HSE06//r²SCAN+rVV10 gives hydroxylated α-Al2O3(1-102), with 4.1 terminal OH and 4.1 bridging OH per nm², after adsorbing 3.3 HCl per nm² (simulation cell with a 1.22 nm² cross-section parallel to the surface) (remark: the starting surface has a lower form) a highest occupied energy level in the top half of the slab with respect to vacuum of -7.77 eV and a conduction band minimum of the slab's upper half relative to vacuum of -1.30 eV.
r²SCAN+rVV10 predicts that α-quartz SiO2(0001) with 9.7 geminal silanols per nm², after replacing 6.3 OH per nm² by Cl (1.44 nm² cell) (remark: a rebuilt layer, which a real surface needn't reach) has a highest occupied energy level in the top half of the slab with respect to vacuum of -8.41 eV and a conduction band minimum of the slab's upper half relative to vacuum of -1.55 eV.
r²SCAN+rVV10 gives a hydroxylated MgO (111) facet (initially 13.1 bridging OH/nm²) at a surface uptake of 8.7 HCl/nm² (simulation cell with a 0.92 nm² cross-section parallel to the surface) (remark: a rebuilt layer, which a real surface needn't reach) a highest occupied energy level in the top half of the slab with respect to vacuum of -7.18 eV.
r²SCAN+rVV10 gives 4H-SiC(000-1):H (1 ML H on the top C layer) after substitution of 9.2 H nm⁻² by F (simulation cell with a 0.98 nm² cross-section parallel to the surface) (remark: a rebuilt layer, which a real surface needn't reach; on the hexagonally stacked one of this polytype's two terraces; this coverage is unstable against its neighbours, or a lower structure was missed; this method missed its lab check on level shifts) a highest occupied energy level in the top half of the slab with respect to vacuum of -6.63 eV and a conduction band minimum of the slab's upper half relative to vacuum of -4.88 eV.
r²SCAN+rVV10 predicts that hydroxylated monoclinic ZrO₂(001) with 7.5×10¹⁴ bridging OH/cm², after adsorbing 7.5×10¹⁴ HF/cm² (simulation cell with a 1.07 nm² cross-section parallel to the surface) (remark: a rebuilt layer, which a real surface needn't reach) has a highest occupied energy level in the top half of the slab with respect to vacuum of -7.00 eV and a conduction band minimum of the slab's upper half relative to vacuum of -2.60 eV.
r²SCAN+rVV10 predicts that GaAs(110) slab, initially bare, with H surface coverage of 17.7 atoms per square nanometre (simulation cell with a 1.35 nm² cross-section parallel to the surface) (remark: a rebuilt layer, which a real surface needn't reach; this method missed its lab check on level shifts) has a highest occupied energy level in the top half of the slab with respect to vacuum of -4.83 eV and a conduction band minimum of the slab's upper half relative to vacuum of -2.50 eV.
r²SCAN+rVV10 gives the clean p(2×2)-reconstructed Ge(100) surface with asymmetric (buckled) dimers after uptake of 3.1 I atoms/nm² (simulation cell with a 1.28 nm² cross-section parallel to the surface) (remark: this method missed its lab check on level shifts) a highest occupied energy level in the top half of the slab with respect to vacuum of -5.52 eV and a conduction band minimum of the slab's upper half relative to vacuum of -4.81 eV.
HSE06//r²SCAN+rVV10 gives initially bare α-MoO3(010), after adsorbing 3.1 HCl per nm² (1.29 nm² cell) (remark: a rebuilt layer, which a real surface needn't reach; the slab may be too thin) a highest occupied energy level in the top half of the slab with respect to vacuum of -8.60 eV and a conduction band minimum of the slab's upper half relative to vacuum of -6.07 eV.